Computed values

Formula	Functional	Remark	Energy of adsorption from the free atom (negative for stable adsorption) [eV]
isolated silver adatom on the (110) surface of copper subjected to 3% tensile biaxial strain	r²SCAN+rVV10	this method missed its lab check on metal adatoms	-3.157